Computed values

## the gas-phase protolysis GaF3 + CH3C(O)OH → Ga(CH3C(O)O)F2 + HF
transition-state theory with Eckart tunneling on PBE0-D3(BJ)//ωB97X-D3(BJ) results
remark: the same calculation in ωB97M-V missed its lab check on rates; in ωB97M-V at 300 °C it's limited by collisions, so only an upper bound; overstated, as the saddle lies below the reactants
decadic logarithm of the reaction rate constant in cm³ per molecule per second at 100 °C in the high-pressure limit: -9.5
decadic logarithm of the reaction rate constant in cm³ per molecule per second at 200 °C in the high-pressure limit: -9.4
decadic logarithm of the reaction rate constant in cm³ per molecule per second at 300 °C in the high-pressure limit: -9.4
decadic logarithm of the reaction rate constant in cm³ per molecule per second at 400 °C in the high-pressure limit: -9.5